With r²SCAN+rVV10, we obtain for tetragonal SnZnGe4As2 (space group #115) a K_0 of 67 GPa.

With perturbation theory (r²SCAN), we obtain for omeiite (OsAs2) (space group #58) (temperature: 300, bands: hse06, carriers: electrons, doping: 19) a clamped-ion permittivity ε_∞ used for AMSET transport calculations of 17.9.

With r2SCAN meta-GGA, we obtain for B2 MoTa(110) a WF of 4.7 eV.

With r²SCAN+rVV10, we obtain for 2H-WSe2 (space group P63/mmc) a calculated minimum vertical gap between the valence and conduction bands of 1.61 eV. In the lab, it shows a smallest direct gap of 1.78 eV (2H, single crystal, 117 K, A exciton series limit, n = 2 to 5, thickness above 200 nm, exciton absorption series).